DFT results

- clean Ir(111) surface, C atom (bonded to 3 H and C) of intact adsorbed (1,3-cyclohexadiene)(methylcyclopentadienyl)iridium, coverage = 0.98/nm2: r²SCAN ΔSCF on r²SCAN+rVV10 geometries (remark: not checked against measurements; partly dissociated, with a bond stretched by over 18%) core-level C 1s binding-energy shift (relative to C bonded to 3 H and C in gaseous Ir(MeCp)(chd), after adding the adsorbate-free surface's work function) -0.41 eV, initial-state part of the C 1s shift (relative to C bonded to 3 H and C in gaseous Ir(MeCp)(chd), after adding the adsorbate-free surface's work function) 1.82 eV, final-state (screening) part of the C 1s shift (relative to C bonded to 3 H and C in gaseous Ir(MeCp)(chd), after adding the adsorbate-free surface's work function) -2.23 eV
- OH-terminated α-quartz SiO2(0001) with 9.7 OH nm⁻² as geminal silanols, C atom (in C3H10N, which has no bond to the surface; bonded to 3 H and N) of reacted HNEtMe (turned into C3H10N (with H from the slab, with no bond to the surface)), coverage = 0.70/nm2: HSE06 ΔSCF on r²SCAN+rVV10 geometries (remark: not checked against measurements; other products may be lower) core-level C 1s binding-energy shift (relative to C bonded to 3 H and N in gaseous HNEtMe) 1.09 eV
- bare CoSi2(111), ending in a Si-Co-Si trilayer, C atom (bonded to 3 H and N; one of 4 alike) of intact adsorbed Hf(NEtMe)4, coverage 0.91 per nm²: PBEsol ΔSCF on r²SCAN+rVV10 geometries (remark: not checked against measurements) core-level C 1s binding-energy shift (relative to C bonded to 3 H and N in gaseous Hf(NEtMe)4, after adding the adsorbate-free surface's work function) -0.16 eV
- p(2×1)-O/Mo(110) (0.5 ML, threefold hollow), C atom (bonded to H, N and C; one of 2 alike) of intact adsorbed pyridine, coverage = 0.89/nm2: r²SCAN ΔSCF on r²SCAN+rVV10 geometries (remark: not checked against measurements) core-level C 1s binding-energy shift (relative to C bonded to H, N and C in gaseous pyridine, after adding the adsorbate-free surface's work function) -1.11 eV, initial-state part of the C 1s shift (relative to C bonded to H, N and C in gaseous pyridine, after adding the adsorbate-free surface's work function) 2.05 eV, final-state (screening) part of the C 1s shift (relative to C bonded to H, N and C in gaseous pyridine, after adding the adsorbate-free surface's work function) -3.16 eV
- bare RuAl (110) substrate, C atom (bonded to H, O and 2 C) of intact adsorbed iPrOH, coverage = 1.00/nm2: RPBE ΔSCF on r²SCAN+rVV10 geometries (remark: not checked against measurements) core-level C 1s binding-energy shift (relative to C bonded to H, O and 2 C in gaseous iPrOH, after adding the adsorbate-free surface's work function) -0.85 eV
- Si(100)-(2×1), with one Cl on each dimer atom, C atom (in C3H6O2; bonded to 2 O and C, and to Si of the surface) of reacted EtCOOH (inserted into a surface Si-Si bond), coverage 0.85 per nm²: PBEsol ΔSCF on r²SCAN+rVV10 geometries (remark: not checked against measurements; other products may be lower) core-level C 1s binding-energy shift (relative to C bonded to 2 O and C in gaseous EtCOOH) -2.47 eV
- hydroxylated monoclinic HfO2(-111), with 2.3 terminal OH and 2.3 bridging OH per nm², C atom (in CH3O; bonded to 3 H and O) of reacted SiMe3(OMe) (split into C3H9Si (on O) and CH3O (on Hf)), coverage 0.76 per nm²: r²SCAN ΔSCF on r²SCAN+rVV10 geometries (remark: not checked against measurements; other products may be lower) core-level C 1s binding-energy shift (relative to C bonded to 3 H and O in gaseous SiMe3(OMe)) -0.95 eV, initial-state part of the C 1s shift (relative to C bonded to 3 H and O in gaseous SiMe3(OMe)) 0.42 eV, final-state (screening) part of the C 1s shift (relative to C bonded to 3 H and O in gaseous SiMe3(OMe)) -1.37 eV
- β-Si3N4, P_{Si}–C_{N} center, charge 0, on the N site with 3 Si at 1.73 to 1.74 Å, atom: C with 1 P at 1.66 Å and 2 Si at 1.77 to 1.78 Å, part of the defect: PBEsol ΔSCF on r²SCAN geometries (remark: such values missed their lab check) C 1s core-level shift with respect to C_Si in the 0 charge state -7.07 eV